Computed values

## NbSb3O8 [Pc]
r2SCAN results
volume: 13 Å³/atom

## Hf4Sc4Ge7Se21 [P3]
r²SCAN+D4 results
net moment: 0.0 μB/atom

## CaLa2Pd2 [R-3]
r2SCAN results
shear modulus: 15 GPa
Young's modulus: 41 GPa

## Mn6TiO8 [Fm-3m]
r2SCAN results
density: 4.97 g/cm³
energy above competing phases: 62 meV/atom
cohesive energy: 5.27 eV/atom

## In2Se3 [Fddd]
r²SCAN+rVV10 results
density: 5.97 g/cm³
cohesive energy: 3.32 eV/atom
measured: In2Se3 (hexagonal): density = 5.8 g/cm³ (298 K); In2Se3 (phase not stated): cohesive energy = 3.05 eV per atom (heats of formation)

## TaTeSe [Cm]
r²SCAN+D4 results
shear modulus: 24 GPa
Young's modulus: 60 GPa

## Ga37As34 [P3m1], (10-10) surface
r²SCAN+rVV10 results
surface energy: 0.7 J/m2

## Ni4Fe3 [I4/mmm]
r2SCAN results
largest atomic moment: 3.10 μB
magnetisation: 1.69 T
size of the spin polarisation at Fermi level: 62 %
lead of parallel spins over the best other order: 8 meV per magnetic atom